DFT results

Ti6 cluster on Al(111)
functional: r²SCAN+rVV10
remark: this method missed its lab check; reactions weren't searched for, so a lower one may exist
energy difference E(surface bonds broken) − E(lowest intact form): -3.13 eV

Mo4 cluster on Ir(111)
functional: r²SCAN+rVV10
remark: this method missed its lab check; reactions weren't searched for, so a lower one may exist
energy difference E(surface bonds broken) − E(lowest intact form): -0.19 eV

adsorbed Cu cluster of size n = 3 on Si(111) whose top Si atoms each carry one H
functional: r²SCAN+rVV10
remark: this method missed its lab check; reactions weren't searched for, so a lower one may exist
energy difference E(surface bonds broken) − E(lowest intact form): -0.91 eV

a 6-atom Mo cluster on hydroxylated monoclinic HfO2(-111), with 2.3 terminal OH and 2.3 bridging OH per nm²
functional: r²SCAN+rVV10
remark: this method missed its lab check; reactions weren't searched for, so a lower one may exist
energy difference E(surface bonds broken) − E(lowest intact form): -1.05 eV

a 2-atom Mo cluster on α-cristobalite SiO2(101) with 4.9 Cl per nm²
functional: r²SCAN+rVV10
remark: this method missed its lab check; reactions weren't searched for, so a lower one may exist
energy difference E(surface bonds broken) − E(lowest intact form): -3.39 eV

Rh_n (n = 6) on O-precovered Ru(0001) (¼ ML O in hcp hollows, 2×2 periodicity)
functional: r²SCAN+rVV10
remark: the slab's magnetism may be an artefact; this method missed its lab check; reactions weren't searched for, so a lower one may exist
energy difference E(surface bonds broken) − E(lowest intact form): -1.09 eV

5-atom W cluster on TiN(111), with a full layer of O in the places of the next N, and H on one O in three
functional: r²SCAN+rVV10
remark: an idealized termination; this method missed its lab check; reactions weren't searched for, so a lower one may exist
energy difference E(surface bonds broken) − E(lowest intact form): -2.44 eV

clean distorted cubic TaN(100) surface with an adsorbed Mn_4 cluster
functional: GGA-PBEsol
remark: a soft, vacancy-free slab, unlike the real crystal; the same calculation in r2SCAN+rVV10 missed its lab check; reactions weren't searched for, so a lower one may exist
energy difference E(surface bonds broken) − E(lowest intact form): -0.56 eV

a 2-atom W cluster on monolayer 1T-PtSe2
functional: r²SCAN+rVV10
remark: this method missed its lab check; reactions weren't searched for, so a lower one may exist
energy difference E(surface bonds broken) − E(lowest intact form): -5.69 eV

a 3-atom Co cluster on monolayer WSe2
functional: r²SCAN+rVV10
remark: this method missed its lab check; reactions weren't searched for, so a lower one may exist
energy difference E(surface bonds broken) − E(lowest intact form): -2.95 eV

adsorbed Ru4 cluster on the basal plane of monolayer 1T-HfS2
functional: r²SCAN+rVV10
remark: this method missed its lab check; reactions weren't searched for, so a lower one may exist
energy difference E(surface bonds broken) − E(lowest intact form): -0.42 eV

monolayer MoS2 with an adsorbed W_5 cluster
functional: r²SCAN+rVV10
remark: this method missed its lab check; reactions weren't searched for, so a lower one may exist
energy difference E(surface bonds broken) − E(lowest intact form): -0.63 eV

2-atom Co cluster on bare β-Mo2N(001)
functional: GGA-PBEsol
remark: the same calculation in r2SCAN+rVV10 missed its lab check; reactions weren't searched for, so a lower one may exist
energy difference E(surface bonds broken) − E(lowest intact form): -1.11 eV

a 5-atom Cu cluster on 4H-SiC(0001), with one H on each top Si atom
functional: r²SCAN+rVV10
remark: this method missed its lab check; reactions weren't searched for, so a lower one may exist
energy difference E(surface bonds broken) − E(lowest intact form): -1.38 eV

Mo_6 on hydroxylated α-Al2O3(0001) (15.3 bridging OH nm⁻²)
functional: r²SCAN+rVV10
remark: this method missed its lab check; reactions weren't searched for, so a lower one may exist
energy difference E(surface bonds broken) − E(lowest intact form): -1.94 eV

4-atom Mo cluster on bare Si0.5Ge0.5(100), with buckled dimers (p(2×2))
functional: r²SCAN+rVV10
remark: this method missed its lab check; reactions weren't searched for, so a lower one may exist
energy difference E(surface bonds broken) − E(lowest intact form): -0.63 eV

adsorbed Cu4 cluster on the basal plane of monolayer 1T-SnS2
functional: r²SCAN+rVV10
remark: this method missed its lab check; reactions weren't searched for, so a lower one may exist
energy difference E(surface bonds broken) − E(lowest intact form): -2.18 eV

a 5-atom Al cluster on bare Ge(100), with buckled dimers (p(2×2))
functional: r²SCAN+rVV10
remark: this method missed its lab check; reactions weren't searched for, so a lower one may exist
energy difference E(surface bonds broken) − E(lowest intact form): -0.29 eV

a 2-atom W cluster on monolayer MoTe2
functional: r²SCAN+rVV10
remark: this method missed its lab check; reactions weren't searched for, so a lower one may exist
energy difference E(surface bonds broken) − E(lowest intact form): -7.16 eV

Mo6 cluster on Ti(0001)
functional: GGA-PBEsol
remark: the slab's magnetism may be an artefact; the same calculation in r2SCAN+rVV10 missed its lab check; reactions weren't searched for, so a lower one may exist
energy difference E(surface bonds broken) − E(lowest intact form): -0.32 eV

Co_5/TiC(100) (clean surface)
functional: r²SCAN+rVV10
remark: this method missed its lab check; reactions weren't searched for, so a lower one may exist
energy difference E(surface bonds broken) − E(lowest intact form): -0.17 eV

3-atom Ru cluster on bare CoSi2(111), ending in a Si-Co-Si trilayer
functional: r²SCAN+rVV10
remark: this method missed its lab check; reactions weren't searched for, so a lower one may exist
energy difference E(surface bonds broken) − E(lowest intact form): -1.36 eV

monolayer MoSe2 with an adsorbed Ru_2 cluster
functional: r²SCAN+rVV10
remark: this method missed its lab check; reactions weren't searched for, so a lower one may exist
energy difference E(surface bonds broken) − E(lowest intact form): -2.03 eV

3-atom Pt nanocluster on the clean (10-10) face of wurtzite-type ZnO
functional: r²SCAN+rVV10
remark: this method missed its lab check; reactions weren't searched for, so a lower one may exist
energy difference E(surface bonds broken) − E(lowest intact form): -0.20 eV

a 3-atom Mo cluster on bare NiAl(110)
functional: r²SCAN+rVV10
remark: this method missed its lab check; reactions weren't searched for, so a lower one may exist
energy difference E(surface bonds broken) − E(lowest intact form): -0.46 eV

W cluster of 3 atoms on β-Si3N4(10-10) carrying 4.5 NH2/nm² and 4.5 NH/nm²
functional: r²SCAN+rVV10
remark: this method missed its lab check; reactions weren't searched for, so a lower one may exist
energy difference E(surface bonds broken) − E(lowest intact form): -0.44 eV

W5 cluster on Cu(100)
functional: r²SCAN+rVV10
remark: this method missed its lab check; reactions weren't searched for, so a lower one may exist
energy difference E(surface bonds broken) − E(lowest intact form): -0.57 eV